Simulation summary

ruthenium (Fm-3m, #225), under [100] uniaxial tensile stress by PBEsol (remark: not checked against measurements; in r2SCAN an instability sets in before the peak) => engineering tensile strain at the peak stress 22.5 %
iridium (Fm-3m, #225), under [100] uniaxial tensile stress by r2SCAN (remark: not checked against measurements; in r2SCAN an instability sets in before the peak) => engineering tensile strain at the peak stress 22.5 %